First-principles data

KCo2Se3 (Cmcm) was studied in r2SCAN, where its largest atomic moment equals 2.15 μB, its magnetisation equals 0.00 T, its size of the spin polarisation at Fermi level equals 0.00 % and its lead of parallel spins over the best other order equals -109 meV per magnetic atom. Within r2SCAN, the (1$\bar{1}$0) face of Al$_{11}$O$_{15}$N (P1, no. 1) (remark: may be polar) is found to have a surface energy of 1.72 J/m². Within r2SCAN, K$_2$P$_2$S$_6$ (Immm, no. 71) is found to have a density of 2.08 g/cm³, an energy above competing phases of -41 meV/atom and a cohesive energy of 3.41 eV/atom. BiLa$_4$Te$_3$ (I4/mmm, no. 139) was studied in r2SCAN, where its magnetic moment equals 0.00 μB per atom. Within diffusion Monte Carlo on cohesion (with LDA's fixed nodes), Mg$_2$CaSb$_2$ (P$\bar{3}$m1, no. 164) is found to have a cohesive energy by diffusion Monte Carlo of 2.87 eV per atom. Within G₀W₀@r2SCAN, before the exciton, Rb3BAs2 (C2/c) is found to have a theoretical band gap by G0W0, before the exciton of 2.66 eV. The (110) face of L10 iron palladium (P4/mmm, no. 123) was studied in r2SCAN, where its work function equals 4.50 eV. trigonal dititanium carbide (R$\bar{3}$m, no. 166) was studied in r2SCAN, where its density equals 4.52 g/cm³, its energy above competing phases equals 20 meV/atom, its cohesive energy equals 6.39 eV/atom and its states at Fermi level equals 0.67 per eV per atom.